formula & space group & case & functional & remark & result \\
\hline
reaction AlH3(N(CH3)3)* → AlH3* + N(CH3)3* on Al/Sc-terminated Al3Sc(111) precovered with 2.5 acac per nm² & - & 2.03 nm² cell, acac: acetylacetonate & rev-vdW-DF2 & this method missed its lab check on clean surfaces' barriers; it may split as it lands; the barrier may be too high, as the path starts above the reactants' lowest state & reaction barrier measured from the adsorbed reactant 1.34 eV \\
short-circuited Mo(110)/Hf$_{0.5}$Zr$_{0.5}$O$_{2}$(001)/Mo(110) capacitor with a polar Pca2_1 film & - & 8 cation planes thick, ordered alloy, bcc Mo strained to fit the film, abrupt single-domain model, polarization counted from cubic fluorite, with Ta in place of the metal of the electrode's first plane at its top interface, at the bottom electrode & TASK on r2SCAN+rVV10 geometries & the same calculation in r2SCAN+rVV10 missed its lab check; includes any change in the interface's bonding & change in electron Schottky barrier height on polarization reversal (P away from minus toward the electrode) 0.07 eV \\
tetragonal Ru$_{2}$Al$_{3}$ & #139 & Re diffusion by exchange with a vacancy, Al-site substitutional–vacancy pair, vacancy also on the Al site & DFT (r2SCAN) & not checked against measurements & E$_{b}$(solute–vacancy), with E$_{b}$ > 0 for attraction 0.43 eV \\
aminated monoclinic HfO2(001), with 3.8 bridging NH2 and 3.8 bridging OH per nm² & - & F atom (in F5Mo; bonded to Mo; F-Mo 1.87 Å) of reacted MoF6 (split into F5Mo (on O) and F (on Hf)), coverage 0.95 per nm² & PBEsol ΔSCF on r2SCAN+rVV10 geometries & not checked against measurements; the surface is metastable, as it has a lower form; other products may be lower; less sure, as electrons probably drifted into a level that the hole pulls down & F 1s core-level shift (CLS) from the line of F bound to Mo in gas-phase MoF$_{6}$ -4.49 eV \\
gas-phase reaction MoH2Cp2 + SiF(OSiH3)3 → MoH2CpF + Si(OSiH3)3(cyclo[CHCHCHCHCH]) & - & second reactant: a molecular model of a fluoride; surface modeled: silica & transition-state theory with Eckart tunneling on PBE0-D3(BJ)//ωB97X-D3(BJ) & not checked against measurements & log₁₀ of the rate coefficient in cm³ molecule⁻¹ s⁻¹ at 100 °C in the high-pressure limit -45.0; log₁₀ of the rate coefficient in cm³ molecule⁻¹ s⁻¹ at 200 °C in the high-pressure limit -39.1; log₁₀ of the rate coefficient in cm³ molecule⁻¹ s⁻¹ at 300 °C in the high-pressure limit -35.2; log₁₀ of the rate coefficient in cm³ molecule⁻¹ s⁻¹ at 400 °C in the high-pressure limit -32.5 \\
reaction Ti(HN(CH3)2)(N(CH3)2)(NH2)(Cp)* → Ti(N(CH3)2)(NH2)(Cp)* + HN(CH3)2* on N/Ti-terminated TiN(100) & - & - & rev-vdW-DF2 & this method puts whole depositions too far uphill & ΔE of reaction with adsorbates at infinite separation -1.55 eV \\
(2×1) phase of Cl-covered Ge(001) & - & reaction SiH2Cl2(g) + Cl* → H* + SiHCl3(g) (exchange with a surface group; the two bonds swap partners) at a surface Ge atom, 2.56 nm² simulation cell & r2SCAN+rVV10 & not checked against measurements & activation energy from the adsorbed state 1.33 eV; transition state energy with respect to the isolated reactants 1.09 eV; reverse activation energy from the adsorbed products 1.55 eV; ΔE‡_overall, largest rise from any state to a subsequent one, desorption step included 1.33 eV \\
boundary diffusion of Ta in hcp Ru along the (10$\bar{1}$3)[1$\bar{2}$10] symmetric tilt boundary & - & - & DFT (r2SCAN) & this method missed its lab check & activation energy for migration of the Ta–vacancy pair on Ru sites along [1$\bar{2}$10] 1.47 eV; activation energy for migration of the Ta–vacancy pair on Ru sites along [30$\bar{3}$$\bar{2}$] 3.05 eV \\
amorphous mixed oxide of indium, gallium and zinc in the atomic proportions 5:1:6 & - & In atom (bonded to 5 O; to 6 O without the defect; 3.50 Å from the defect) at interstitial H (charge -1; as H on metal; nearest metals In at 1.8 Å, In at 1.9 Å, In at 2.8 Å, Ga at 3.1 Å and In at 3.5 Å) & LAK on r2SCAN geometries & such values missed their lab check, which had only other elements; a learned potential made the glass; usually not the lowest form at this charge; includes a lasting rearrangement of the glass & ¹¹⁵In NMR quadrupolar coupling parameter C_Q 192 MHz \\
4H-SiC & P63mc & B on C's site next to Cl on C's site, 4H polytype, charge -1, spin 1/2, on the hexagonal site of C and the quasi-cubic site of C, about C1 symmetry, nucleus: Si with 4 C at 1.89 to 1.90 Å and 1 Si at 2.64 Å, 2.64 Å from the atom with the most spin & DD-PBE0 on HSE06 geometries & - & integrated spin magnetization in the atom's Voronoi volume 0.058 electrons \\
the reaction COH* → CO* + H* on Mo/Si-terminated tetragonal MoSi2(110) & - & - & harmonic transition-state theory on rev-vdW-DF2 & this method missed its lab check on barriers & log10 of the forward rate coefficient in s⁻¹ at 200 °C 4.9; log10 of the forward rate coefficient in s⁻¹ at 300 °C 6.3; log10 of the forward rate coefficient in s⁻¹ at 400 °C 7.3; log10 k$_{b}$ (s⁻¹ per site, unit coverages) at 300 °C -3.0 \\
cubic SrTiO$_{3}$ & #221 & Ti-site Pb, optimal growth conditions for doping, Pb at -1.39 eV and Ti at -8.87 eV on a chemical-potential scale where the pure elements are 0 & r2SCAN with HSE06 band edges & not converged with the cell's size; not checked against measurements & E$_{form}$ at the VBM (q = -1) 4.54 eV \\